DFT results

Within rVV10, TiPBr (No. 187) ((0001) biaxial strain, ε = -1.5%) is found to have a unit-cell parameter a of 3.629 Å, a volumetric mass density of 3.834 g/cm3, a mean NN distance of 2.531 Å, a minimum distance from Br to its nearest neighbors of 2.682 Å, a longest Br–neighbour distance in the first coordination sphere of 2.682 Å and an out-of-plane strain normal to (0001) of 0.562 %.